Computed values

HSEsol gives Gd3S2F4 (space group I4/mmm) (-1.5% uniaxial strain along [001]) a volume of 15.9 Å³ per atom.